Within PBEsol+SOC, barium titanium copper nitride (Ba2TiCuN) in P4/mmm, #123 is found to have a density of states within about 0.2 eV of the Fermi level of 0.872 states/eV per atom.
scandium indium nitride (Sc2InN) in R-3m, #166 was studied in r2SCAN+D3(BJ)-ATM, where its density of states within about 0.2 eV of the Fermi level equals 0.491 states/eV per atom, its mean Fermi velocity equals 4.773 10⁵ m/s, its Drude plasma energy (mean over directions) equals 4.455 eV, its Drude plasma energy (in the basal plane) equals 5.060 eV, its Drude plasma energy (along c) equals 2.885 eV and its resistivity times mean free path, ρλ (mean over directions) equals 13.17 10⁻¹⁶ Ω m².
Within r2SCAN+SOC, hafnium vanadium silicide (HfV2Si6) in C222, #21 is found to have a density of states within about 0.2 eV of the Fermi level of 0.282 states/eV per atom.
Cd2GaAl2 in P2/m was studied in r2SCAN+rVV10, where its density of states within about 0.2 eV of the Fermi level equals 0.383 states/eV per atom.
ordered Ba0.5Sr0.5NbO3 in Fm-3m, #225 (P = 10 GPa) was studied in TM, where its density of states within about 0.2 eV of the Fermi level equals 0.232 states/eV per atom.
Within TM, barium titanium arsenide (BaTiAs2) in P6_3/mmc, #194 (biaxially strained by +1.2% in the (0001) plane) is found to have a density of states within about 0.2 eV of the Fermi level of 0.282 states/eV per atom, an energy relative to the unstrained cell of 1.820 meV/atom and a mean in-plane stress, positive in tension of 1.034 GPa.
intermetallic HfNiCuIn in F-43m, #216 (biaxially strained by -2% in the (001) plane) was studied in r2SCAN meta-GGA, where its density of states within about 0.2 eV of the Fermi level equals 0.397 states/eV per atom, its mean Fermi velocity equals 4.426 10⁵ m/s, its energy relative to the unstrained cell equals 5.520 meV/atom and its mean in-plane stress, positive in tension equals -3.095 GPa.
V2O in P-3m1 was studied in r2SCAN+SOC, where its density of states within about 0.2 eV of the Fermi level equals 0.649 states/eV per atom.
intermetallic CoAuIn3 in P3m1, #156 was studied in v2-sregTM, where its density of states within about 0.2 eV of the Fermi level equals 0.357 states/eV per atom.
intermetallic TaPt2Cu in I4/mmm, #139 was studied in TM, where its density of states within about 0.2 eV of the Fermi level equals 0.366 states/eV per atom and its mean Fermi velocity equals 3.247 10⁵ m/s.
intermetallic CrNi2Ag in P4/mmm, #123 was studied in r2SCAN+SOC, where its density of states within about 0.2 eV of the Fermi level equals 0.850 states/eV per atom and its mean Fermi velocity equals 3.334 10⁵ m/s.
intermetallic ZrRhPt in P6_3/mmc, #194 (at the lattice parameters of TiRhPt) was studied in r2SCAN meta-GGA, where its density of states within about 0.2 eV of the Fermi level equals 0.494 states/eV per atom, its Drude plasma energy (mean over directions) equals 4.001 eV, its Drude plasma energy (in the basal plane) equals 3.704 eV, its Drude plasma energy (along c) equals 4.538 eV, its resistivity times mean free path, ρλ (mean over directions) equals 14.21 10⁻¹⁶ Ω m² and its resistivity times mean free path, ρλ (in the basal plane) equals 18.54 10⁻¹⁶ Ω m².